Calculated properties

Calculations on Zn substituting for Ag in AgGaTe2 in I-42d (1 in 8) with DFT (PBE) (remark: doubtful: it includes the strain energy of another functional's geometry) yield a substitution energy E_sub of 0.25 eV.
Calculations on B27 titanium monosilicide with CHGNet 0.3.0 (machine-learned potential) yield a mean atomic volume of 14.8 Å3/atom.
With HSE06 hybrid DFT, we obtain for a (110) slab of LiAlH4 (lithium aluminum hydride) in P-43m (11.3 Å thick film) an ionization energy of 7.92 eV.
Calculations on a neutral Sb-on-P antisite defect (SbP) in In3P2Sb in I-4m2 (periodic cell with 30 atoms) with PBE+D3 yield a calculated electronic gap between occupied and empty levels of 0.000 eV.
Calculations on a (11-20) slab of NiAs-type chromium monotelluride in P6_3/mmc (6.1 Å thick film) with DFT (PBE) (remark: doubtful: it includes the strain energy of another functional's geometry) yield a surface energy of 0.49 J/m2.
Calculations on a (0001) slab of Pr2O3 (praseodymium(III) oxide) in P-3m1 (5.9 Å thick film) with SevenNet-l3i5 (machine-learned potential) yield a surface energy of 0.75 J/m2.
Calculations on Mo substituting for W in WO3 in Im-3 (1 in 8) with r2SCAN meta-GGA (remark: doubtful: it includes the strain energy of another functional's geometry) yield a substitution energy E_sub of 1.08 eV.
With DFT (PBEsol), we obtain for a neutral Ge vacancy in GeSi2C2Sn in P3m1 (24-atom cell, from the pure elements) (remark: doubtful) an energy of formation of 0.11 eV.
With DFT (PBE), we obtain for C substituting for N (CN) (next to 1 Ge and 2 Si) in ordered Ge1.5Si1.5N4 in R3 (6.25% C-doped) a net spin magnetization integrated over the cell of 1 μB and a maximum site-projected spin moment of 0.718 μB.
Calculations on Hf substituting for Ti (HfTi) in Sr2TiTaO6 in P4/mmm (substituted fraction x = 1/4) with r2SCAN meta-GGA yield a N(E) within ~0.4 eV of EF of 0.204 states/eV per atom.
Calculations on a neutral vacant In site (VIn) in fluorite-type PtIn2 (periodic cell with 24 atoms) with DFT (PBEsol) yield a mean outward displacement of first-shell atoms from the defect site of 0.077 Å and a maximum change in position of a host atom of 0.111 Å.
With PET-OMAD-S+D3(BJ) (machine-learned potential), we obtain for Si3GeS4Se4 in P1 a bulk modulus B of 27 GPa.
With DFT (PBE), we obtain for a (10-10) slab of TaNb2C3 in P-3m1 (10.9 Å thick film) a workfunction of 4.11 eV.
Calculations on a (100) slab of Co3Al8 in C2/m (12.1 Å thick film) with DFT (PBEsol) yield a workfunction of 4.08 eV.
Calculations on a neutral Hg vacancy in KHg2 in Imma (24-atom cell) with r2SCAN meta-GGA yield a N(E) within ~0.4 eV of EF of 0.441 states/eV per atom.
With DFT (PBE), we obtain for ScVAl2 in Pmmm (remark: doubtful: it includes the strain energy of another functional's geometry) an E_form of -0.26 eV atom⁻¹.
With DFT-LDA, we obtain for Ni2Cu3 in C2/m (remark: doubtful: it includes the strain energy of another functional's geometry) an E_form of 0.01 eV atom⁻¹.
With PET-OMAD-S (machine-learned potential), we obtain for L12 Pd3Au in Pm-3m a mixing enthalpy (reference states: Pd and Au, both in space group Fm-3m) of -50.94 meV/atom.
Calculations on RuSeTe in Pmn21 with DFT (PBE) yield a minimum optical phonon frequency ω_min at the Γ point (imaginary modes negative) of 106.8 cm-1.
Calculations on a (010) slab of ordered Cd0.75Zn0.25Se in Cm (4.2 Å thick film) with PET-OMAD-S+D3(BJ) (machine-learned potential) yield a surface energy of 0.49 J/m2.
Calculations on a (100) slab of Co3Cu in I4/mmm (3.5 Å thick film) with DFT (PBEsol) yield a surface energy of 2.44 J/m2.
Calculations on a neutral Pt vacancy (next to 6 Ni, 2 Pt and 4 Sb) in Pt3Ni3Sb2 in P-4m2 (32-atom cell, from the pure elements) with DFT (PBEsol) yield an energy of formation of 0.44 eV.
Calculations on a substitutional Ga dopant (GaGe) (site 2 of 2) in 4H-germanium in P6_3/mmc (3.12% Ga-doped) with DFT (PBE) yield an a of 4.069 Å, a unit-cell edge length c of 13.38 Å, an average of the 4 shortest interatomic distances from the doping site of 2.478 Å and a relative change in volume per atom of 0.056 %.
Calculations on ordered Mg0.25Zn0.75Se in P-43m with HSE06@PBE yield a calculated band gap of 2.57 eV.